Calculated properties

rev-vdW-DF2 predicts that CoCl2* on CoSi2(111) (Si-terminated) with 9.0 Cl per nm² pre-adsorbed (A = 1.12 nm²) (remark: the surface itself rearranges; the layer rearranges into a higher form than its reference, and a lower one may exist; an adsorbed state may be short-lived; may include a further rebuilding of the surface) has a shortest bond from adsorbate Co to surface Si of 2.27 Å, a shortest bond from adsorbate Co to surface Co of 2.60 Å, a shortest bond from adsorbate Cl to surface Si of 2.13 Å and a longest Co-Cl bond length within the adsorbate of 2.45 Å.